Simulation summary

boundary in a bicrystal of WC-type TaN twinned on (42-63)
functional: PBEsol + Landauer transport
remark: the same calculation in r2SCAN missed its lab check on pure metals' clean boundaries; a lower structure may exist; sensitive to the cell, as the crystal has few channels
specific resistance: 103 fΩ m²
mean electron reflection probability: 81.6 %
Landauer conductance per area: 0.007962 ×10¹⁵ S/m²